First-principles data

monoclinic HfO₂, Ag incorporated on the Hf sublattice, charge +2, spin 1/2, about C1 symmetry, nucleus: Hf with 7 O at 2.01 to 2.28 Å, 2.2 Å from the atom with the most spin, mean of 2 alike | DD-PBE0 on HSE06 geometries | N↑ − N↓ in the atom's Voronoi cell: -0.010 electrons